{"compound": "NaCl-type plutonium monotelluride (110)", "system": "6.5 Å thick film", "method": "HSEsol", "net magnetic moment [μB per atom]": 3.00}
{"compound": "Mg₅MnPt₆", "space_group": "Immm, No. 71", "method": "DFT-HSE06", "net magnetic moment [μB per atom]": 0.39}
{"compound": "LiTbSe2", "space_group": "R-3m", "system": "(11-20) surface, 4.0 Å film", "method": "DFT-PBEsol", "net magnetic moment [μB per atom]": 1.50}
{"compound": "EuRhAl4Ge2", "space_group": "P4/mmm", "method": "DFT-r2SCAN", "net magnetic moment [μB per atom]": 0.86}
{"compound": "CoIr2Ni3GeSi5", "space_group": "Pmm2", "method": "DFT-r2SCAN", "net magnetic moment [μB per atom]": 0.05}
{"compound": "Ni3Co", "space_group": "P63/mmc", "method": "DFT-r2SCAN", "net magnetic moment [μB per atom]": 1.05, "observed": "Co0.25Ni0.75 (alloy, fcc, Fm-3m): saturation moment per atom 0.876 μB (298 K)"}
{"compound": "Co₂PtNi₂", "space_group": "I4/mmm, No. 139", "method": "HSE03", "remark": "doubtful: the run may have ended in a false, metastable or unconverged electronic or spin state", "net magnetic moment [μB per atom]": 1.21}
{"compound": "Mn₅Ga₆ (001)", "space_group": "Immm, No. 71", "system": "11.8 Å thick film", "method": "HSE12", "net magnetic moment [μB per atom]": 1.79}
{"compound": "Hf₃VS₄Se₄", "space_group": "Pm, No. 6", "system": "two-dimensional crystal, number of layers: 1", "method": "r2SCAN+D3(BJ)", "net magnetic moment [μB per atom]": 0.09}
{"compound": "Pd₄Ni", "space_group": "I4/mmm, No. 139", "method": "vdW-DF-cx", "net magnetic moment [μB per atom]": 0.33}
{"compound": "CrMnRuAs (110)", "space_group": "F4̄3m, No. 216", "system": "8.3 Å thick film", "method": "DFT-PBEsol", "remark": "doubtful", "net magnetic moment [μB per atom]": 1.01}
{"compound": "Cr₃Co", "system": "(001)-oriented film, ~8 Å thick ({110} of the parent cubic lattice)", "method": "DFT-PBEsol", "remark": "doubtful", "net magnetic moment [μB per atom]": 0.47}
{"compound": "CoNi₂Al₂", "system": "(001)-oriented film, thickness ≈ 7 Å, indices referred to the ordered cell, Cu substituted for the outermost Ni", "method": "DFT-HSE06", "net magnetic moment [μB per atom]": 0.10}
{"compound": "HfNbMn2", "space_group": "Fm-3m", "system": "(110) surface, 6.5 Å film", "method": "optB88-vdW", "net magnetic moment [μB per atom]": 0.60}
{"compound": "CrMn₂Si (110)", "space_group": "P4/mmm, No. 123", "system": "7.9 Å thick film", "method": "DFT-PBEsol", "remark": "doubtful", "net magnetic moment [μB per atom]": 0.19}
{"compound": "GdPd₂Si (100)", "space_group": "Pnma, No. 62", "system": "7.3 Å thick film", "method": "HISS", "net magnetic moment [μB per atom]": 1.90}